compound & theory & result \\
\hline
Σ17(530) copper grain boundary with oxygen segregated to interstitial site 1 & r2SCAN (VASP, on a learned potential's structure, coarse mesh) & E_seg per defect -1.35 eV \\
2-fold supercell of the Σ5(210) GB in Cu containing C at interstitial position 3 & r2SCAN (our DFT code, on a learned potential's structure, coarse mesh) & E_seg per defect -0.91 eV; GB energy 0.49 J/m^2 \\